| formula | space group | functional | result |
|---|---|---|---|
| Sn2As | #166 | rev-vdW-DF2 | density ρ 6.57 g/cm^3; energy above the convex hull of competing phases 58 meV per atom; N(E_F) 0.42 per eV per atom |
| Ni2Co | #63 | r2SCAN meta-GGA | largest atomic magnetic moment 2.03 μB; magnetic polarization J 1.21 T; abs((N_↑ − N_↓)/(N_↑ + N_↓)) at E_F 68 %; lowest energy among non-FM spin configurations, referenced to FM 38 meV per magnetic atom |